First-principles data

NbPd2 [I4/mmm] / TM / volume 16 Å³/atom